First-principles data

[G0W0 from r2SCAN] Hf₂TaC₂N (space group P4/nmm), start: r²SCAN: Z(E_F) from r2SCAN-based G0W0 = 0.75, Fermi-level band narrowing in r2SCAN-based single-shot GW = -4 %, width of the occupied bands in r²SCAN-based single-shot GW = 8.56 eV
[G0W0 from r2SCAN] CoAl2 (space group Fddd), start: r²SCAN: Z(E_F) from r2SCAN-based G0W0 = 0.64, Fermi-level band narrowing in r2SCAN-based single-shot GW = 25 %, width of the occupied bands in r²SCAN-based single-shot GW = 11.50 eV